formula; space group; theory; result
In2Al5As6Sb; R3m, #160; DFT-r2SCAN; "unit-cell parameter a 4.137 Å; c lattice constant 71.45 Å; theoretical density 4.401 g/cm³; mean distance to the closest neighbouring atom 2.503 Å; min. Sb–1NN distance 2.645 Å; longest Sb–neighbour distance in the first coordination sphere 2.704 Å"
Ti3TaRu3Co; P4mm, #99; DFT-PBEsol; net magnetization 0.2 μ_B/atom